Sn2ZnCdO6 (R3, #146) by GGA-PBEsol -> hole effective mass (harmonic mean over directions) 2.513 mₑ, Hill-averaged shear modulus G_H 44.95 GPa, E_VRH 122.5 GPa, elastic stiffness c11 275.9 GPa, elastic stiffness c12 143.5 GPa
AlIn5P6 (Cm, #8), ε = +3% along [001], all other strain components zero by GGA-PBEsol -> hole effective mass (harmonic mean over directions) 0.141 mₑ, elastic strain energy 6.584 meV atom⁻¹, uniaxial stress σ (positive in tension) 2.876 GPa
Al2Ga3InSb6 (P3m1, #156) by r²SCAN (remark: doubtful: the gap is so narrow that the bands may be inverted) -> hole effective mass (harmonic mean over directions) 0.093 mₑ
Sb4S3Se3 (Pmc21, #26), +1.2% [001] uniaxial strain by PBEsol+D3 -> hole effective mass (harmonic mean over directions) 0.557 mₑ